[DFT-r2SCAN] NaAgPbF₆ [P4₂nm, #102]: main component Vzz of the EFG tensor at Na = 0.46 ×10²¹ V/m², electric field gradient asymmetry η at the sodium nucleus = 0.90, magnitude of e²qQ/h at the Na site = 1.15 MHz, highest zero-field quadrupole resonance frequency of the Na nuclei = 0.645 MHz, main component Vzz of the EFG tensor at Ag = 2.33 ×10²¹ V/m², electric field gradient asymmetry η at the silver nucleus = 0.54
[DFT-r2SCAN] KRhF₄ [C2/c, #15]: main component Vzz of the EFG tensor at K = 0.84 ×10²¹ V/m², electric field gradient asymmetry η at the potassium nucleus = 0.58, magnitude of e²qQ/h at the K site = 1.23 MHz, highest zero-field quadrupole resonance frequency of the K nuclei = 0.648 MHz, main component Vzz of the EFG tensor at Rh = -10.3 ×10²¹ V/m², electric field gradient asymmetry η at the rhodium nucleus = 0.13
[r2SCAN+rVV10] RbHg₂Cl₅ [P2₁/m, #11]: main component Vzz of the EFG tensor at Rb = 2.71 ×10²¹ V/m², electric field gradient asymmetry η at the rubidium nucleus = 0.27, magnitude of e²qQ/h at the Rb site = 8.74 MHz, highest zero-field quadrupole resonance frequency of the Rb nuclei = 4.42 MHz
[DFT-r2SCAN] Rh₂Ir₃Pt₂ [Cmmm, #65]: main component Vzz of the EFG tensor at Rh = 2.07 ×10²¹ V/m², electric field gradient asymmetry η at the rhodium nucleus = 0.41
[DFT-r2SCAN] Ba₃CrN₄ [Pbca, #61]: main component Vzz of the EFG tensor at Cr = -1.12 ×10²¹ V/m², electric field gradient asymmetry η at the chromium nucleus = 0.68, magnitude of e²qQ/h at the Cr site = 4.07 MHz, highest zero-field quadrupole resonance frequency of the Cr nuclei = 2.19 MHz
[DFT-r2SCAN] InCr₅Se₈ [Cm, #8]: main component Vzz of the EFG tensor at In = -0.95 ×10²¹ V/m², electric field gradient asymmetry η at the indium nucleus = 0.45, magnitude of e²qQ/h at the In site = 17.7 MHz, highest zero-field quadrupole resonance frequency of the In nuclei = 2.90 MHz
[DFT-r2SCAN] SmFe₂Ge₂ [I4/mmm, #139]: main component Vzz of the EFG tensor at Fe = -0.53 ×10²¹ V/m², electric field gradient asymmetry η at the iron nucleus = 0.00, main component Vzz of the EFG tensor at Ge = 7.44 ×10²¹ V/m², electric field gradient asymmetry η at the germanium nucleus = 0.00, magnitude of e²qQ/h at the Ge site = 35.3 MHz, highest zero-field quadrupole resonance frequency of the Ge nuclei = 5.88 MHz
[r2SCAN+rVV10] BaPb₂(CO₃)₂F₂ [R3̄m, #166]: main component Vzz of the EFG tensor at F = 5.58 ×10²¹ V/m², electric field gradient asymmetry η at the fluorine nucleus = 0.00
[DFT-r2SCAN] Y₂MnNi₃Ga₄ [P4̄m2, #115]: main component Vzz of the EFG tensor at Y = 4.22 ×10²¹ V/m², electric field gradient asymmetry η at the yttrium nucleus = 0.44, main component Vzz of the EFG tensor at Mn = 0.35 ×10²¹ V/m², electric field gradient asymmetry η at the manganese nucleus = 0.78, magnitude of e²qQ/h at the Mn site = 2.76 MHz, highest zero-field quadrupole resonance frequency of the Mn nuclei = 0.758 MHz
[DFT-r2SCAN] Ba₃Al₂N₄ [C2/c, #15]: main component Vzz of the EFG tensor at Al = 1.14 ×10²¹ V/m², electric field gradient asymmetry η at the aluminum nucleus = 0.92, magnitude of e²qQ/h at the Al site = 4.04 MHz, highest zero-field quadrupole resonance frequency of the Al nuclei = 1.08 MHz
[r2SCAN+rVV10] GeI2 [P63mc]: main component Vzz of the EFG tensor at Ge = 0.44 ×10²¹ V/m², electric field gradient asymmetry η at the germanium nucleus = 0.00, magnitude of e²qQ/h at the Ge site = 2.11 MHz, highest zero-field quadrupole resonance frequency of the Ge nuclei = 0.351 MHz
[r2SCAN+rVV10] K₂ThBr₄Cl₂ [C2/m, #12]: main component Vzz of the EFG tensor at K = -1.11 ×10²¹ V/m², electric field gradient asymmetry η at the potassium nucleus = 0.19, magnitude of e²qQ/h at the K site = 1.62 MHz, highest zero-field quadrupole resonance frequency of the K nuclei = 0.814 MHz, main component Vzz of the EFG tensor at Th = -13.0 ×10²¹ V/m², electric field gradient asymmetry η at the thorium nucleus = 0.59
[DFT-r2SCAN] Zr₃Ti₃SiAs₂ [P6̄2m, #189]: main component Vzz of the EFG tensor at Zr = -6.96 ×10²¹ V/m², electric field gradient asymmetry η at the zirconium nucleus = 0.12, magnitude of e²qQ/h at the Zr site = 29.6 MHz, highest zero-field quadrupole resonance frequency of the Zr nuclei = 8.86 MHz, main component Vzz of the EFG tensor at Ti = 0.59 ×10²¹ V/m², electric field gradient asymmetry η at the titanium nucleus = 0.63
[r2SCAN+rVV10] K₂MgHfSe₄ [P2/m, #10]: main component Vzz of the EFG tensor at Mg = 0.69 ×10²¹ V/m², electric field gradient asymmetry η at the magnesium nucleus = 0.10, magnitude of e²qQ/h at the Mg site = 3.31 MHz, highest zero-field quadrupole resonance frequency of the Mg nuclei = 0.990 MHz, main component Vzz of the EFG tensor at Hf = -12.3 ×10²¹ V/m², electric field gradient asymmetry η at the hafnium nucleus = 0.05
[DFT-r2SCAN] Mn₅Co [C2/m, #12]: main component Vzz of the EFG tensor at Co = -1.65 ×10²¹ V/m², electric field gradient asymmetry η at the cobalt nucleus = 0.23, magnitude of e²qQ/h at the Co site = 16.7 MHz, highest zero-field quadrupole resonance frequency of the Co nuclei = 3.56 MHz
[DFT-r2SCAN] RbLu2CuSeS3 [Cmcm]: main component Vzz of the EFG tensor at Se = 5.47 ×10²¹ V/m², electric field gradient asymmetry η at the selenium nucleus = 0.00